Calculated properties

compound	symmetry	case	functional	calculated bandgap [eV]
MgZrRh	#129	-	HSE06	0.0
(11-20)-oriented Sr2AuN surface	#160	thickness t = 3.8 Å	r2SCAN	1.0